{"formula": "Cu2CdSnS2Se2", "sg": "C2", "xc": "DFT (r2SCAN)", "ΔE vs. Fmm2 order [meV atom⁻¹]": 2.130}
{"formula": "Li2CdSiS2Se2", "sg": "Pc, no. 7", "xc": "hybrid DFT (HSE06)", "remark": "doubtful: it includes the strain energy of another functional's geometry", "ΔE vs. Fmm2 order [meV atom⁻¹]": -2.696}
{"formula": "Ag2CdSiSe2Te2", "sg": "Pc, no. 7", "xc": "TM", "remark": "doubtful: it includes the strain energy of another functional's geometry", "ΔE vs. Fmm2 order [meV atom⁻¹]": -7.992}
{"formula": "AgHg2InSe2S2", "sg": "Pc, no. 7", "xc": "hybrid DFT (HSE06)", "remark": "doubtful: it includes the strain energy of another functional's geometry", "ΔE vs. Fmm2 order [meV atom⁻¹]": -2.266}
{"formula": "Cu2ZnTiS2Se2", "sg": "C2, no. 5", "xc": "hybrid DFT (HSE06)", "remark": "doubtful: it includes the strain energy of another functional's geometry", "ΔE vs. Fmm2 order [meV atom⁻¹]": -1.017}
{"formula": "Ir2Pd2CoNi3Si4", "sg": "Pmm2, no. 25", "xc": "BEEF-vdW", "remark": "doubtful: it includes the strain energy of another functional's geometry", "ΔE vs. Fmm2 order [meV atom⁻¹]": 3.609}
{"formula": "Li2HgSiS2Se2", "sg": "Ama2, no. 40", "xc": "PBE0", "remark": "doubtful: it includes the strain energy of another functional's geometry", "ΔE vs. Fmm2 order [meV atom⁻¹]": 8.499}
{"formula": "In2Ga2Te3S", "sg": "Cm, no. 8", "xc": "DFT (LDA)", "remark": "doubtful: it includes the strain energy of another functional's geometry", "ΔE vs. Fmm2 order [meV atom⁻¹]": -0.906}
{"formula": "Zr2Ti2Si3GeTe4", "sg": "C2", "xc": "DFT (r2SCAN)", "remark": "doubtful: it includes the strain energy of another functional's geometry", "ΔE vs. Fmm2 order [meV atom⁻¹]": -2.034}
{"formula": "Ag2GeSiTe4", "sg": "C2, no. 5", "xc": "OFR2", "remark": "doubtful: it includes the strain energy of another functional's geometry", "ΔE vs. Fmm2 order [meV atom⁻¹]": 36.84}
{"formula": "Ag2CdSnS2Se2", "sg": "Aem2, no. 39", "xc": "DFT (r2SCAN)", "ΔE vs. Fmm2 order [meV atom⁻¹]": 85.89}
{"formula": "Ag3ZrSe4", "sg": "Pmm2", "xc": "hybrid DFT (HSE06)", "remark": "doubtful: it includes the strain energy of another functional's geometry", "ΔE vs. Fmm2 order [meV atom⁻¹]": 31.68}
{"formula": "In3AlP2Sb2", "sg": "Pm, no. 6", "xc": "hybrid DFT (HSE06)", "remark": "doubtful: it includes the strain energy of another functional's geometry", "ΔE vs. Fmm2 order [meV atom⁻¹]": 11.76}
{"formula": "Ag2HgSiSe2Te2", "sg": "Cm, no. 8", "case": "Cm-ordered, unlike-pair fraction 58%", "xc": "DFT (LDA)", "remark": "doubtful: it includes the strain energy of another functional's geometry", "ΔE vs. Fmm2 order [meV atom⁻¹]": -4.196}
{"formula": "Ag2SnSiTe4", "sg": "C2, no. 5", "xc": "DFT (PBEsol)", "ΔE vs. Fmm2 order [meV atom⁻¹]": 54.83}
{"formula": "Ag2HgGeSe2Te2", "sg": "C2", "xc": "PET-OMAD-S (machine-learned potential)", "ΔE vs. Fmm2 order [meV atom⁻¹]": -4.082}
{"formula": "Ag2HgSnS2Se2", "sg": "Cm, no. 8", "xc": "DFT (r2SCAN)", "ΔE vs. Fmm2 order [meV atom⁻¹]": -0.870}
{"formula": "Cu2HgSiSe2Te2", "sg": "Aem2, no. 39", "xc": "MS-PBEl", "remark": "doubtful: it includes the strain energy of another functional's geometry", "ΔE vs. Fmm2 order [meV atom⁻¹]": 22.77}
{"formula": "Pb2SeS3", "sg": "Cmmm, no. 65", "xc": "DFT (r2SCAN)", "ΔE vs. Fmm2 order [meV atom⁻¹]": -1.944}
{"formula": "Mn3Al3SiGe2", "sg": "Amm2, no. 38", "xc": "MS2", "remark": "doubtful: it includes the strain energy of another functional's geometry", "ΔE vs. Fmm2 order [meV atom⁻¹]": 0.075}
{"formula": "Ag2HgGeO4", "sg": "Aem2, no. 39", "xc": "DFT (r2SCAN)", "ΔE vs. Fmm2 order [meV atom⁻¹]": 1.374}
{"formula": "Ag2ZnSnS2Te2", "sg": "P1, no. 1", "xc": "DFT (LDA)", "remark": "doubtful: it includes the strain energy of another functional's geometry", "ΔE vs. Fmm2 order [meV atom⁻¹]": 51.58}
{"formula": "Na4C4P3N", "sg": "Fmm2, no. 42", "case": "C2 atomic arrangement", "xc": "CAM-B3LYP", "remark": "doubtful: it includes the strain energy of another functional's geometry", "ΔE vs. Fmm2 order [meV atom⁻¹]": -8.047}
{"formula": "Cu2HgSnS2Se2", "sg": "P1, no. 1", "xc": "DFT (PBEsol)", "ΔE vs. Fmm2 order [meV atom⁻¹]": 8.326}